According to RPBE ΔSCF on r²SCAN+rVV10 geometries, a surface Ru atom (bonded to H and 9 Ru, and to C of the adsorbate; level with the adsorbate-free surface's top heavy atom; one of 2 alike) beside intact adsorbed Pt(MeCp)Me3 on adsorbate-free Ru (0001) facet (adsorption density 0.99 nm⁻²) (remark: its lab check passed, but had no case like this; partly dissociated, with a bond stretched by over 18%; at best metastable, as a reacted form is lower) has a core-level Ru 3d5/2 binding energy (from the Fermi level, calibrated to one measured line) of 279.73 eV and a core-level Ru 3d5/2 binding-energy shift (relative to the substrate's own line) of -0.26 eV.

According to PBEsol on r²SCAN geometries, vacancy-mediated migration of Ca in PtAl2 (Fm-3m) (Al-site species + V_Al pair, chemical-potential range cut off by elemental precipitation or spontaneous vacancies, stability against other compounds not imposed) (remark: the same calculation in r2SCAN missed its lab check; diffusion in real samples may be far faster) has an activation energy of diffusion with equilibrium vacancies (Pt-rich) of 1.54 eV and an activation energy of diffusion with equilibrium vacancies (Al-rich) of 2.84 eV.

At the r²SCAN+rVV10 level, an N atom (in C6H14N; bonded to 2 C, and to Al of the surface) of the adsorbed product of the step SiH3(NiPr2) → SiH3* + NiPr2* on adsorbate-free Al (111) facet (adsorption density 0.91 nm⁻²) (remark: the product may have lower forms) shows a bond length N-C of 1.47 Å, a bond length N-Al (to the surface) of 1.84 Å and a height above the adsorbate-free surface's top heavy atom of 2.6 Å.

According to HSE06 hybrid DFT, Y on Al's site next to Zn on Al's site in α-Al2O3 (R-3c) (charge +2, spin 3/2, about C1 symmetry, nucleus: Zn with 4 O at 1.88 to 2.05 Å, part of the defect, 2.49 Å from the atom with the most spin) (remark: the ground state is unsure; the isotropic part lacks core polarization) has an isotropic ⁶⁷Zn hyperfine coupling a of -8.90 MHz and an axial ⁶⁷Zn hyperfine coupling b (A∥ = a + 2b) of -0.57 MHz.

According to harmonic transition-state theory on RPBE//rev-vdW-DF2, the reaction cyclo[CH(SiI)CHCHCHCH]* → cyclo[CH(Si)CHCHCHCH]* + I* on Co/Si-terminated CoSi2(110) has a log10 of the forward rate constant in s⁻¹ (200 °C) of 13.0, a log10 of the forward rate constant in s⁻¹ (300 °C) of 13.1, a log10 of the forward rate constant in s⁻¹ (400 °C) of 13.1 and a log10 of the backward rate constant in s⁻¹ (300 °C, per site at unit coverages) of 5.1.

According to r2SCAN meta-GGA, an In atom (neighbours O at 2.09, 2.13, 2.17, 2.32 and 2.44 Å; H at 1.79 Å; nearest metal Ga at 2.98 Å; 1.79 Å from the defect) at an O vacancy holding one H (charge 0; as H on metal; the missing O was bonded to 2 In and 1 Ga; nearest metals Ga at 1.9 Å, In at 2.3 Å, Zn at 2.7 Å, In at 2.7 Å and In at 3.6 Å) in a-InGaZnO4 (cooling rate 270 K/ps) (remark: a learned potential made the glass; it may ionize in a larger cell; this form is never the stable one in HSE06) has a net s spin on the atom (in its PAW sphere) of 0.002 electrons, a net p spin on the atom (in its PAW sphere) of 0.004 electrons and a net d spin on the atom (in its PAW sphere) of 0.002 electrons.

At the r²SCAN with half a core hole level, an O atom (neighbours Zn at 1.89 Å (which has 4 O), In at 2.19 Å (6 O), In at 2.21 Å (5 O), In at 2.27 Å (5 O); 3.0 Å from the defect) at an O vacancy (charge 0; the missing O was bonded to 3 In and 1 Zn; nearest metals In at 2.0 Å, In at 2.1 Å, Zn at 2.5 Å, In at 2.7 Å and Zn at 2.9 Å) in amorphous In-Ga-Zn oxide (In:Ga:Zn = 3:1:1) (1 eV broadening, energy scale calibrated to ZnO's measured peak) (remark: such values missed their lab check; a learned potential made the glass; it may ionize in a larger cell) shows an onset of the O K-edge absorption (where the cross-section reaches 0.25 Mb) of 530.91 eV, a centroid of the O K-edge absorption (over 528 to 548 eV) of 537.87 eV, a peak energy of the O K-edge absorption (1st of 2 peaks) of 535.4 eV and a peak energy of the O K-edge absorption (2nd of 2 peaks) of 538.4 eV.

According to HSE06 on r²SCAN geometries, a Ga atom (bonded to 4 O; 3.11 Å from the defect) (the lower in coupling of 2 such) at interstitial H (charge -1; as H on metal; nearest metals In at 1.7 Å, Ga at 2.5 Å, Ga at 3.1 Å, Ga at 3.1 Å and In at 3.2 Å) in In-Ga-Zn oxide (amorphous, 1:2:1 metal atomic ratio) (remark: such values missed their lab check; a learned potential made the glass; usually not the lowest form at this charge) has a quadrupole coupling C_Q of ⁷¹Ga of 14.6 MHz.

According to r²SCAN molecular dynamics, the recoil ejection of O from the surface of bare anatase TiO2(101) (kick along the outward normal to the O atom, which has 2 O-Ti bonds to the surface and is outermost, 1.16 nm² cell at 0 K, one trajectory after a recoil of 9.947 eV) has a greatest force pulling the O back of 6.24 eV/Å, a rise of the O at the greatest force of 0.71 Å, an angle of its flight from the normal (as the O comes clear) of 41 degrees, a kinetic energy of its lateral motion (as the O comes clear) of 0.39 eV, a kinetic energy of the slab (as the O comes clear) of 0.77 eV and a largest displacement in the slab (as the O comes clear) of 0.74 Å.

According to r2SCAN meta-GGA, F-43m InSb containing 4.5×10²⁰ cm⁻³ of Mg_In defects (3.12% of In sites) (neutral dopants in a periodic supercell, undoped r2SCAN+rVV10 lattice parameters) (remark: the same calculation in HSE06 missed its lab check) has a change from spin-orbit coupling in the optical effective mass (undoped host with as many holes in rigid bands) of 25 %.

According to HSE06 on r²SCAN geometries, a Zn atom (bonded to 4 O; 3.21 Å from the defect) at an O vacancy holding two H (charge +2; as one H on metal and a hydroxyl; the missing O was bonded to 2 Ga and 1 Zn; nearest metals Ga at 1.8 Å, Ga at 1.9 Å, Zn at 3.2 Å, Ga at 3.4 Å and Ga at 3.5 Å) in Ga-Zn-O in the amorphous phase (Ga:Zn at. ratio 2:1) (remark: such values missed their lab check; a learned potential made the glass; the sign means little, as η is near 1) has a quadrupole coupling C_Q of ⁶⁷Zn of 12.0 MHz.

At the ωB97M-V/C-PCM//B3LYP-D4 level, the reaction of SiF3(AsH2) with H2O2 in water to give SiF3(OAsH2) and H2O (un-ionized molecules at 1 M in pure water, without explicit solvation) (remark: checked against only a few measurements) shows a Gibbs energy of reaction at 25 °C of -385.3 kJ/mol.

According to PBEsol on HSE06 geometries, a missing Al atom neighboring a Ga atom occupying an Al lattice site in wurtzite AlN (q = -2, S = 1/2, approximate Cs symmetry) has a net spin on all the Al atoms of 0.02 electrons, a net spin on all the Ga atoms of 0.00 electrons and a net spin on all the N atoms of 0.98 electrons.

According to HSE06-D3(BJ)//r²SCAN+rVV10 with a ωB97M-V cluster correction, the reaction Y-O-H* + GaMe3 → Y-O-GaMe2* + CH4 (next cycle's ligand exchange; following O-H* + YCp3 → O-Y(C5H5)2* + CpH and then O-Y(C5H5)2* + H2O → O-Y(C5H5)(OH)* + CpH and then O-Y(C5H5)(OH)* + H2O → O-Y(OH)2* + CpH; the grafted Y is bonded to three O and one OH of the surface) on α-cristobalite SiO2(101) with a single-silanol surface concentration of 4.9 × 10¹⁴ cm⁻² (A_cell = 1.63 nm²) (remark: r2SCAN+rVV10 missed its lab check on barriers; a surface group had already gained or lost an atom, unlike in the equation; the starting fragment isn't quite the equation's) has an activation barrier (from the adsorbed state) of 1.59 eV, a transition-state energy (relative to the separated reactants) of 0.13 eV and a reverse barrier (from the adsorbed products) of 1.66 eV.

According to RPBE on rescaled r²SCAN geometries, an excess chlorine atom in a-W2C (in one cell, at the most stable site, with nearby atoms W 2.36, W 2.36, W 2.44, W 2.50, C 2.63, W 2.88 Å away, without zero-point energy) (remark: not checked against measurements; a site's energy may be too low, if the glass itself settled; a most stable site has a host atom moved to another place, and a lower one may have been missed; a learned potential made the glass) has a solution energy at the most stable site (per atom, from Cl2 gas) of 1.70 eV.

At the PBEsol at r²SCAN's lattice level, a Ti atom occupying a Si lattice site neighboring a Mg atom occupying a Si lattice site in beta-Si3N4 (charge -1, C1 symmetry, local vibrational mode: the 3rd highest of 4, mostly of atoms other than the defect's Mg, in a phonon gap) (remark: its lab check passed, but had no case like this) shows a harmonic wavenumber of 775 cm-1.

At the HSE06 on r²SCAN geometries level, an O atom (neighbours Zn at 1.90 Å (which has 3 O), Zn at 2.02 Å (4 O), Zn at 2.09 Å (4 O), In at 2.24 Å (5 O); 2.25 Å from the defect) at an O vacancy holding one H (charge +1; as H on metal; the missing O was bonded to 4 Zn; nearest metals Zn at 1.9 Å, Zn at 2.0 Å, Zn at 2.1 Å, Zn at 2.1 Å and Zn at 3.5 Å) in amorphous In-Zn oxide (In:Zn = 1:5) (remark: such values missed their lab check; a learned potential made the glass; the sign means little, as η is near 1) shows a quadrupole coupling C_Q of ¹⁷O of 2.21 MHz and a field-gradient asymmetry η of 0.84.

At the rev-vdW-DF2 level, the Si-terminated C49-TiSi2(021) surface with one Si atom 0.3 Å below it replaced by Br (cell axes a < c < b, Br moves off the lattice site on relaxation) (remark: the real surface would probably be partly covered by its own adatoms) shows a height of Br above the clean surface's top atoms of 0.79 Å, a displacement of Br from the lattice site of 1.69 Å, a distance from Br to the nearest Si of 2.49 Å, a distance from Br to the nearest Ti of 2.82 Å, a Bader charge of Br of -0.59 e and a largest displacement of a host atom of 0.23 Å.

At the HSE06 on r²SCAN geometries level, an O atom (bonded to 1 In and 3 Zn at 1.97 to 2.44 Å) in In-Zn-O in the amorphous phase (In:Zn at. ratio 1:2) (quenched structure 3, no defects) (remark: such values missed their lab check; a learned potential made the glass) shows a quadrupole coupling C_Q of ¹⁷O of 2.79 MHz.

According to HISS + one-dimensional multiphonon theory with HSE06 coupling, an O atom occupying a Sb lattice site in zinc-blende GaSb (F-43m) (spin magnetic moments of 1 and 0 μB in charge states 0 and -1, respectively, metastable in charge state -1) (remark: one charge is never the lowest (negative U); such values missed their lab check badly, and real capture can be far faster) has a direct multiphonon capture cross-section at 300 K (electron capture at charge 0) of 1.9e-13 cm².

At the PBEsol ΔSCF on r²SCAN+rVV10 geometries level, a C atom (bonded to H and 2 C, and to W of the surface; C-C 1.47 to 1.49 Å, C-surface W 2.11 Å) of intact adsorbed Mo(C6H6)2 on adsorbate-free W (110) facet (adsorption density 0.88 nm⁻²) (remark: its lab check passed, but had no case like this; partly dissociated, with a bond stretched by over 18%) shows a core-level C 1s binding energy (from the Fermi level, calibrated to one measured line) of 284.10 eV.

At the r²SCAN ΔSCF on r²SCAN+rVV10 geometries level, a C atom (in C12H31MoN4; bonded to 3 H and C; one of 6 alike) of reacted Mo(NtBu)2(NMe2)2 (turned into C12H31MoN4 (with H from the slab, on O)) on Si(100)-(2×1), with one OH and one H on each dimer, and every OH on the same side of the row (coverage 0.42 per nm²) (remark: not checked against measurements; the surface is metastable, as it has a lower form; other products may be lower) shows a core-level C 1s binding-energy shift (relative to C bonded to 3 H and C in gaseous Mo(NtBu)2(NMe2)2) of -0.24 eV, an initial-state part of the C 1s shift (relative to C bonded to 3 H and C in gaseous Mo(NtBu)2(NMe2)2) of 0.50 eV and a final-state (screening) part of the C 1s shift (relative to C bonded to 3 H and C in gaseous Mo(NtBu)2(NMe2)2) of -0.74 eV.

According to r²SCAN on r²SCAN+rVV10 geometries, a free-standing (0001) film of 6 cation layers cut from wurtzite (P63mc) ZnO (2×2 cell, with 4 × (NH2⁻ added on the positive face and H⁺ added on the negative face) per 36 Å² cell) (remark: not checked against measurements; some molecules are loosely bound and turn easily; sensitive to the arrangement of H) has a vacuum level at the polarization's positive face minus that at its negative face of -0.11 eV.

At the DFT (PBEsol) level, vacancy-assisted diffusion of substitutional Nb on Ge sites in rutile GeO2 (P42/mnm) (path: the lowest for long-range travel along one line, charge -3) (remark: a rival form or path lies close; not checked against measurements) shows a lowest principal value of the saddle's elastic dipole less the ground state's orientation average (positive if it expands the crystal) of 1.8 eV, a middle principal value of the saddle's elastic dipole less the ground state's orientation average (positive if it expands the crystal) of 13.2 eV and a highest principal value of the saddle's elastic dipole less the ground state's orientation average (positive if it expands the crystal) of 15.1 eV.

At the HSE06 hybrid DFT level, a Ti atom occupying a Si lattice site neighboring a Cl atom occupying a C lattice site in 4H-SiC (P63mc) (4H polytype, charge +2, spin 1/2, on the quasi-cubic site of C and the quasi-cubic site of Si, about Cs symmetry, nucleus: C with 4 Si at 1.86 to 1.89 Å, 4.02 Å from the atom with the most spin, mean of 2 alike) shows an isotropic ¹³C hyperfine coupling a of 12.8 MHz, an axial ¹³C hyperfine coupling b (A∥ = a + 2b) of 1.01 MHz, a net spin on the atom (in its Voronoi cell) of 0.010 electrons, a net s spin on the atom (in its PAW sphere) of 0.002 electrons and a net p spin on the atom (in its PAW sphere) of 0.004 electrons.

According to LC-ωPBE-D3(BJ)/SMD//B3LYP-D4, the oxidation of the Si–H bond in Si(OH)3-H by ClO⁻ in water (1 M etchant, +3 explicit H2O, multi-step oxidation) (remark: this method missed its lab check) has a Gibbs energy of the reactant complex relative to the separated reactants (25 °C) of 11.6 kJ/mol, a Gibbs energy of the first transition state relative to the separated reactants (Si-O forms, 25 °C) of 41.2 kJ/mol, a Gibbs energy of the intermediate relative to the separated reactants (adduct, 25 °C) of 39.0 kJ/mol, a Gibbs energy of the second transition state relative to the separated reactants (H-O forms, Si-H breaks and O-Cl breaks, 25 °C) of 96.0 kJ/mol and a Gibbs energy of the product complex relative to the separated reactants (25 °C) of -419.5 kJ/mol.

According to DD-PBE0 on HSE06 geometries, an interstitial H atom neighboring a C atom occupying a B lattice site in c-BN (charge -1, spin 1/2, about Cs symmetry, nucleus: B with 4 N at 1.48 to 1.58 Å, 2.8 Å from the atom with the most spin, mean of 2 alike) (remark: this charge is never the stable one) has an isotropic ¹¹B hyperfine coupling a of -8.59 MHz, an axial ¹¹B hyperfine coupling b (A∥ = a + 2b) of 1.45 MHz, a quadrupole coupling eQVzz/h of ¹¹B of -0.90 MHz and a net spin on the atom (in its Voronoi cell) of 0.008 electrons.

At the rev-vdW-DF2//r²SCAN+rVV10 level, the reaction Ga* + F* + HCOOH(g) → Ga(HCOO)* + HF(g) at a top Ga atom (originally bonded to 5 F) on glassy GaF3 (1.39 nm² slab cell) (remark: not checked against measurements; one site of one small amorphous model) shows a reaction energy of the ligand's uptake of -0.31 eV.

According to r2SCAN meta-GGA, the nearest metal to an H on metal at an O vacancy holding two H (charge 0) in In-Ga-O in the amorphous phase (In:Ga at. ratio 1:2) (remark: such values missed their lab check; a learned potential made the glass; some sites include a lasting rearrangement of the glass) has a size of the quadrupole coupling C_Q of ⁷¹Ga (mean over 15 sites where that is Ga) of 28.9 MHz, a size of the quadrupole coupling C_Q of ⁷¹Ga (lowest of 15 sites where that is Ga) of 16.3 MHz, a size of the quadrupole coupling C_Q of ⁷¹Ga (highest of 15 sites where that is Ga) of 42.9 MHz, a scatter (1σ) of the size of the quadrupole coupling C_Q of ⁷¹Ga (over 15 sites where that is Ga) of 8.6 MHz, a size of the quadrupole coupling C_Q of ⁷¹Ga (mean over the 6 sites where it's bonded to 3 O and 1 H) of 30.2 MHz and a size of the quadrupole coupling C_Q of ⁷¹Ga (mean over the 9 sites where it's bonded to 4 O and 1 H) of 28.0 MHz.

According to r²SCAN on r²SCAN+rVV10 geometries, an N atom (bonded to N and O) of intact adsorbed N2O on fluorinated monoclinic HfO2(001) with 7.6 × 10¹⁴ bridging F atoms/cm² (adsorption density 0.95 nm⁻²) (remark: one of several forms of this termination; the surface is metastable, as it has a lower form; less sure, as electrons probably drifted into a level that the hole pulls down) has a Bader charge of N (with the core hole, counting its charge) of -0.38 e and an adsorbate's gain of Bader electrons with the core hole (which overstates the charge transfer) of 0.32.

At the DD-r²SCAN level, an interstitial H atom neighboring a Fe atom occupying a Ga lattice site in hexagonal GaN (lowest-energy structure taken separately for each charge) (remark: not checked against measurements) shows a lowest principal value of the elastic dipole (positive if it expands the crystal) (charge 0) of 7.9 eV, a middle principal value of the elastic dipole (positive if it expands the crystal) (charge 0) of 8.5 eV and a highest principal value of the elastic dipole (positive if it expands the crystal) (charge 0) of 13.3 eV.

At the rev-vdW-DF2 level, CHCCHC adsorbed on Ir(100) (remark: this method missed its lab check) shows a formation energy (against CH4(g) and H2(g)) of 3.52 eV.